Calculations on In6Ga2Se5S3 (space group Pm) with PBE+D3(BJ) yield an E_form of -0.5 eV/atom.

With DFT-r2SCAN, we obtain for the (11-20) surface of SnPb2SeTe2 (space group P-3m1) (6.6 Å film) a calculated electronic band gap of 0.0 eV.

Calculations on Mn3Co3AsSbP (space group P-6, #174) with MACE-MPA-0 (machine-learned potential) yield a cell volume per atom of 13 Å^3/atom.

Calculations on Mo substituting for Nb in sulvanite Cu3NbSe4 (space group P-43m) (1 in 4) with PET-OMat-S (machine-learned potential) yield a ΔE_sub of 1.4 eV.